a dielectric-dependent hybrid with spin–orbit coupling predicts that PbTiO3/YLu0.5Ga0.5O3 grown on LSAT(001) has a VBO (PbTiO3 relative to YLu0.5Ga0.5O3) of 1.188 eV, a calculated bandgap of PbTiO3 of 2.300 eV and a calculated bandgap of YLu0.5Ga0.5O3 of 6.832 eV.
r2SCAN+rVV10 gives a BaAg5(0001)/CoCr2O4(111) junction (remark: this method failed a lab check: work of separation) a work of separation W_sep of 1.65 J/m^2.
r2SCAN+rVV10 gives a Ca2Ge(100)/BaHfN2(001) junction a work of separation W_sep of 1.21 J/m^2, a d_min (film–substrate) of 2.29 Å and a dipole-induced potential shift at the interface of 1.57 eV.
dielectric-dependent PBE0 gives a-Zr0.7La0.3O1.13N0.48 deposited on ML MoS2 (remark: a learned potential made the glass; this method failed its lab check) a calculated forbidden gap width of the dielectric of 3.880 eV.
r2SCAN+rVV10 gives a La2Zr2O7(110)/XeIF7(112) junction a work of separation W_sep of 0.70 J/m^2, a d_min (film–substrate) of 1.88 Å and a dipole-induced potential shift at the interface of -0.74 eV.
HSE06 hybrid DFT predicts that Si-for-In substitution at the Au/InP interface, Au(001) on InP(001) (1.43×10¹⁴ per cm²) (remark: a nearly equal site gives another shift; the reference site may not be converged; an idealized interface; the same calculation in r2SCAN failed its lab check on Si and Ge) has an impurity segregation energy (interface minus bulk InP) of -0.71 eV.
r2SCAN with HSE06 band edges gives 3C-SiC(001) covered by YSe (remark: this method failed its lab check) a barrier height Φ_Bn of 0.86 eV and a barrier height Φ_Bp of 1.36 eV.
r2SCAN+rVV10 predicts that P42/nmc ZrO2(001) on Fm-3m Cu(100) (remark: this method missed its lab check) has an optical dielectric constant of the film along the surface normal of 4.69.
r2SCAN+rVV10 gives a PbTe(111)/MoSe2(0001) junction a work of separation W_sep of 0.30 J/m^2, a d_min (film–substrate) of 3.30 Å and a dipole-induced potential shift at the interface of -0.43 eV.
r2SCAN meta-GGA predicts that crystalline Ta3AlC4 on amorphous Al2O3 with 7 O/nm² between them (remark: a learned potential made the glass) has an electrode work function (WF) after interface cleavage of 4.946 eV.
r2SCAN+rVV10 gives Fm-3m TiN(100) on Fd-3m Ge(100) a d_min (film–substrate) of 2.65 Å and a dipole-induced potential shift at the interface of -1.88 eV.
r2SCAN+rVV10 predicts that a LaMg2(111)/BaNiO3(10-10) junction has a d_min (film–substrate) of 2.02 Å and a dipole-induced potential shift at the interface of 0.44 eV.
r2SCAN with hybrid band edges gives a-Ti2Y2O7 deposited on Ge (remark: a learned potential made the glass; this method failed its lab check) a CBO (Ti2Y2O7 relative to Ge) of 1.847 eV and a VBO (Ge relative to Ti2Y2O7) of 2.757 eV.
r2SCAN+rVV10 predicts that a cubic HfO2(111) (distorted by relaxation)/Ir(111) junction (remark: this method missed its lab check) has an optical dielectric constant of the film along the surface normal of 4.82.
r2SCAN+rVV10 predicts that a TaC(100)/CuAu3(100) junction has a work of separation W_sep of 2.22 J/m^2, a d_min (film–substrate) of 2.00 Å and a V_CPD of -1.39 eV.
r2SCAN meta-GGA gives H interstitial at the NiGe/Ge interface with NiGe(010) ∥ Ge(001) (0.78×10¹⁴ per cm²) (remark: another sort of site lies lower; the Fermi level reaches a band edge; an idealized interface; this method failed its lab check) a ΔSBH for electrons (doped − undoped) of -0.02 eV.